1. Mn3SSe2 (space group #12), (010) in-plane biaxial strain of +4.5%: LAK net moment 0.00 μB/atom
2. CrTaO4 (space group #31), opposite spins on successive (001) layers: r2SCANh net moment 0.00 μB/atom
3. Sb2TiAlO6 (space group #25), pressure: 7.5 GPa: DFT-PBEsol net moment 0.06 μB/atom
4. Fe6Al2SnSi3 (space group P3m1): r2SCAN+rVV10 net moment 0.83 μB/atom